DFT results

Q: What does r²SCAN on r²SCAN+rVV10 geometries give for a surface Mo atom (bonded to H and 10 Mo, and to Si of the adsorbate; 0.1 Å above the adsorbate-free surface's top heavy atom; one of 3 alike) beside the adsorbed product of the step SiH3* → SiH2* + H* (earlier: SiH4 dissociates at its bond to H) on uncovered (110) face of molybdenum (areal coverage of 0.89 per square nanometer) (remark: the product may have lower forms)?
A: The Bader charge of Mo (ground state) is 0.15 e, the Bader charge of Mo (with the core hole, counting its charge) is -0.34 e and the range of the initial-state Mo 3d5/2 shifts over the like atoms (highest less lowest) is 0.21 eV.